the bond scission of adsorbed BCl3 that gives BCl2* and Cl* on nickel (111) was studied in rev-vdW-DF2, where its boron-chlorine distance in the activated complex (bond being broken) equals 2.15 Å, its rigid-slab imaginary frequency at the first-order saddle point, given as a positive number equals 147 1/cm, its net QTAIM charge on the adsorbate in the transition state equals -0.54 e and its ΔZPE‡ (forward) equals -0.02 eV.
the polar Pca2₁ phase of Hf0.5Zr0.5O2 with 6.25 cat.% Ce ((111) layer, 0% biaxial strain, one quasi-random Hf15Zr15Ce2O64 structure, lowest polarization-inversion path found with no constraint on the path, 32 formula units) was studied in HSE06 on r2SCAN+rVV10 geometries, where its theoretical band-gap energy (at the transition state) equals 4.1 eV.